Computed values

Calculations on Tl4HgCd3Cl4 [I-42m, #121] ((001) biaxial strain, ε = -1.2%) with PBEsol (remark: without LO-TO splitting) yield an ω_max(Γ) of 117 1/cm.